Task: estimate the PBEsol+SOC result for tetragonal GaCuMn$_2$N in P4/mmm, #123 (remark: not the ground state).
Answer: density of states within about 0.2 eV of the Fermi energy 0.717 states/eV per atom, max. atomic spin moment m$_s$ 2.762 Bohr magnetons and maximum on-site orbital magnetic moment (absolute value) 0.035 Bohr magnetons

Q: What does MGGAC give for monoclinic TiCsSe$_2$ in C2/c, #15 (-3% biaxial strain in the (100) plane, other dimensions held)?
A: The net magnetic moment μ is 0.25 Bohr magnetons per atom.